LDA run on Y6Zn3Al2Ga (Immm, #71) (remark: doubtful: it includes the strain energy of another functional's geometry) finished: mixing enthalpy with respect to Fm-3m Y2ZnAl and Fm-3m Y2ZnGa = -1.569 meV/atom